{"formula": "Co₄Rh", "sg": "I4/mmm", "case": "(110) face, thickness t = 5.4 Å", "xc": "DFT (r2SCAN)", "γ_surf [J m-2]": 2.35}
{"formula": "KTe", "sg": "P63/mmc", "case": "(11-20) surface, 5.6 Å film", "xc": "hybrid DFT (HSE06)", "γ_surf [J m-2]": 0.20}
{"formula": "Ga₂Ca₄N", "sg": "I4₁/amd", "case": "(101) face, thickness t = 9.3 Å", "xc": "DFT (r2SCAN)", "γ_surf [J m-2]": 0.76}
{"formula": "ZnRh₃La₂", "sg": "P6₃/mmc", "case": "(10-10) face, thickness t = 4.8 Å", "xc": "DFT (PBEsol)", "γ_surf [J m-2]": 1.42}
{"formula": "Au₅PdCa₆", "sg": "Cmmm", "case": "(010) face, thickness t = 22.6 Å", "xc": "hybrid DFT (HSE06)", "remark": "doubtful: it includes the strain energy of another functional's geometry", "γ_surf [J m-2]": 0.63}
{"formula": "Ag₂SiSeTe₂", "sg": "Cmc2₁", "case": "(010) face, thickness t = 3.7 Å", "xc": "DFT (r2SCAN)", "γ_surf [J m-2]": 0.20}
{"formula": "PdCo₂Si₂", "sg": "P4/mbm", "case": "(100) face, thickness t = 6.6 Å", "xc": "PBEsol+SOC", "remark": "doubtful: it includes the strain energy of another functional's geometry", "γ_surf [J m-2]": 2.53}
{"formula": "Ta3TiVC5", "sg": "I4mm", "case": "(110) surface, 6.6 Å film", "xc": "DFT (r2SCAN)", "γ_surf [J m-2]": 1.59}
{"formula": "NbAs2", "sg": "C2/m", "case": "(100) surface, 12.2 Å film", "xc": "WC", "remark": "doubtful: it includes the strain energy of another functional's geometry", "γ_surf [J m-2]": 1.69}
{"formula": "Pb2SnS2Se", "sg": "P-3m1", "case": "(11-20) surface, 8.4 Å film", "xc": "r2SCAN+rVV10", "remark": "doubtful: it includes the strain energy of another functional's geometry", "γ_surf [J m-2]": 0.36}
{"formula": "SnSeTe", "sg": "C2/m", "case": "(110) face, thickness t = 11.4 Å", "xc": "DFT (PBEsol)", "γ_surf [J m-2]": 0.32}
{"formula": "CaSn2Bi2", "sg": "R-3m", "case": "(10-11) surface, 11.6 Å film", "xc": "r2SCAN+D3(BJ)", "remark": "doubtful: it includes the strain energy of another functional's geometry", "γ_surf [J m-2]": 0.87}